r²SCAN linear response, Monte Carlo gives Sr2CrRuO6 (space group Fm-3m) (transition: Curie) a Curie temperature by linear response of 595 K.
HSE predicts that LiH2PO4 (space group C2) has a theoretical band gap of 7.5 eV.
HSE gives orthorhombic CsRbTeS<sub>2</sub> (space group Pmn2<sub>1</sub>) a theoretical band gap of 1.8 eV.
r²SCAN predicts that Ti2ZnB2 (space group Pmmm, no. 47) has a shear modulus of 145 GPa and a Young's modulus of 339 GPa.
r²SCAN predicts that orthorhombic Re<sub>2</sub>MnNiSi<sub>2</sub> (space group Ama2) has a magnetic moment of 0.0 μB per atom.
r²SCAN gives monoclinic Li<sub>3</sub>BiO<sub>4</sub> (space group C2/m) a volume of 10 Å³ per atom.
r²SCAN gives monoclinic KTcCl<sub>4</sub> (space group Cm) a formation energy of -1.4 eV per atom.
HSE06+D3 gives tetragonal LaBiO<sub>2</sub>I<sub>2</sub> (space group P4mm) a theoretical least direct gap of 2.81 eV, a density of 7.32 g/cm³ and an energy above competing phases of 18 meV/atom.